Simulation summary

When B2AsP (#26) is calculated with PET-OMat-S (machine-learned potential), the formation energy from the elements is -0.2 eV atom⁻¹. We ran DFT-PBEsol on hafnium germanate (#141) and found that its formation energy from the elements is -2.7 eV atom⁻¹. We ran RPA@r2SCAN on the titanium thallium nitride Ti3TlN (#221) and found that its formation energy from the elements is -0.8 eV atom⁻¹. When Rb2Al2AsP (#10) (1/1 superlattice) is calculated with MS1 (remark: doubtful: it includes the strain energy of another functional's geometry), the formation energy from the elements is -0.5 eV atom⁻¹. We ran TM on YZrNi2Al intermetallic (#44) (remark: doubtful: it includes the strain energy of another functional's geometry) and found that its formation energy from the elements is -0.5 eV atom⁻¹. We ran vdW-DF2 on the magnesium zinc carbide MgZnC3 (#13) (2/2 superlattice) and found that its formation energy from the elements is 0.1 eV atom⁻¹. When the strontium vanadium oxide Sr2VO3 (#164) is calculated with r2SCAN+D3(BJ) (remark: not the ground state; doubtful: it includes the strain energy of another functional's geometry), the formation energy from the elements is -2.7 eV atom⁻¹. When the scandium bismuth sulfide Sc3BiS2 (#71) is calculated with DFT-r2SCAN, the formation energy from the elements is -1.6 eV atom⁻¹. When YCo2Si (Cmcm) is calculated with DFT-PBEsol, the formation energy from the elements is -0.7 eV atom⁻¹. When the tantalum niobium chromium carbide TaNbCr2C2 (#156) is calculated with DFT-r2SCAN, the formation energy from the elements is -0.2 eV atom⁻¹. When Nb2Mo2C3 (R3m) (4 + 4 superlattice) is calculated with DFT-PBEsol, the formation energy from the elements is -0.3 eV atom⁻¹. When ZnCd5Se2Te4 (#156) is calculated with DFT-r2SCAN, the formation energy from the elements is -0.6 eV atom⁻¹.